{"formula": "hexagonal ScAuGa", "sg": "P63/mmc", "case": "neutral antisite gold on the gallium sublattice (AuGa), 36-atom supercell, elemental reference states", "xc": "DFT (r2SCAN)", "remark": "doubtful", "defect formation energy [eV]": 0.19}
{"formula": "In2GaSe2S", "sg": "P3m1", "case": "neutral In vacancy (next to 1 Ga and 3 S), 36-atom cell, from the pure elements", "xc": "HSE06+D3(BJ)", "remark": "doubtful: it includes the strain energy of another functional's geometry", "defect formation energy [eV]": 3.98}
{"formula": "Y2Ni4ZnAs3", "sg": "P-4m2", "case": "neutral Y vacancy, 30-atom cell, from the pure elements", "xc": "DFT (LDA)", "remark": "doubtful: it includes the strain energy of another functional's geometry", "defect formation energy [eV]": 4.69}
{"formula": "Ti4TaAl5", "sg": "P2/m", "case": "neutral Al vacancy (site 1 of 3), 30-atom cell, from the pure elements", "xc": "hybrid DFT (HSE06)", "remark": "doubtful: it includes the strain energy of another functional's geometry", "defect formation energy [eV]": 3.26}
{"formula": "trigonal Hg2Zn4S5Se", "sg": "P3m1", "case": "neutral missing zinc atom (VZn) (site 2 of 4), 36-atom supercell, elemental reference states", "xc": "DFT (r2SCAN)", "defect formation energy [eV]": 3.60}
{"formula": "tetragonal Mg6VFeO8", "sg": "P4/mmm", "case": "neutral missing magnesium atom (Va_Mg) (site 1 of 3), 32-atom supercell, elemental reference states", "xc": "optB86b-vdW", "remark": "doubtful: it includes the strain energy of another functional's geometry", "defect formation energy [eV]": 2.32}
{"formula": "tetragonal Cr2NiB2", "sg": "P4/mbm", "case": "neutral antisite chromium on the nickel sublattice (CrNi), 40-atom supercell, elemental reference states", "xc": "MACE-MPA-0 (machine-learned potential)", "defect formation energy [eV]": -0.23}
{"formula": "monoclinic Hf10PtSb5", "sg": "C2", "case": "neutral antisite antimony on the hafnium sublattice (SbHf) (15-fold site), 32-atom supercell, elemental reference states", "xc": "DFT (r2SCAN)", "defect formation energy [eV]": 1.79}
{"formula": "cubic UNi4Zn", "sg": "F-43m", "case": "neutral missing uranium atom (VU), 24-atom supercell, elemental reference states", "xc": "hybrid DFT (HSE06)", "remark": "doubtful: it includes the strain energy of another functional's geometry", "defect formation energy [eV]": 2.27}
{"formula": "hexagonal Pd6InSb", "sg": "P-6m2", "case": "neutral nitrogen interstitial (N_i), 24-atom supercell, elemental reference states", "xc": "LAK", "remark": "doubtful: it includes the strain energy of another functional's geometry", "defect formation energy [eV]": 3.18}
{"formula": "ScAg2Zn", "sg": "P4mm", "case": "neutral Sc-on-Zn antisite, 32-atom cell, from the pure elements", "xc": "optPBE-vdW", "remark": "doubtful: it includes the strain energy of another functional's geometry", "defect formation energy [eV]": 0.45}
{"formula": "tetragonal TiCoAl2", "sg": "P4/mmm", "case": "neutral missing cobalt atom (VCo), 32-atom supercell, elemental reference states", "xc": "MACE-MPA-0 (machine-learned potential)", "defect formation energy [eV]": 0.99}
{"formula": "hexagonal FeIrGa", "sg": "P-62m", "case": "neutral missing iron atom (VFe), 27-atom supercell, elemental reference states", "xc": "r2SCAN+rVV10", "remark": "doubtful: it includes the strain energy of another functional's geometry", "defect formation energy [eV]": 1.39}
{"formula": "PdTe4", "sg": "P-1", "case": "neutral H interstitial, 30-atom cell, Pd-rich", "xc": "HSE06+D3(BJ)", "remark": "doubtful: it includes the strain energy of another functional's geometry", "defect formation energy [eV]": 0.10}
{"formula": "tetragonal ScPd14Au", "sg": "P4/mmm", "case": "neutral missing palladium atom (VPd) (site 2 of 5), 32-atom supercell, elemental reference states", "xc": "AM05", "remark": "doubtful: it includes the strain energy of another functional's geometry", "defect formation energy [eV]": 1.40}
{"formula": "monoclinic PtNb2S4Se2", "sg": "C2/m", "case": "neutral missing niobium atom (VNb), 27-atom supercell, elemental reference states", "xc": "DFT (r2SCAN)", "remark": "doubtful: it includes the strain energy of another functional's geometry", "defect formation energy [eV]": 6.56}